Within HSE06, Ge3C2 (I-4m2) is found to have a density of states within about 0.4 eV of the Fermi level of 0.045 states/eV per atom.
Within r²SCAN, a Hf3PtAl3Ge2(10-10) slab (P-62m) (5.9 Å thick film) is found to have a density of states within about 0.2 eV of the Fermi level of 0.559 states/eV per atom.
a Sr3Zn2Sn4(010) slab (C2/m) (9.3 Å thick film) was studied in HISS, where its work function equals 3.46 eV.
Within r²SCAN, Si substituting for C (site 1 of 2) in V3W4C2N5 (P3m1) (25% Si) is found to have a lattice constant a of 2.839 Å, a lattice constant c of 19.84 Å, a mean distance from the doped site to its 6 nearest neighbours of 2.540 Å and a change in volume per atom of 2.948 %.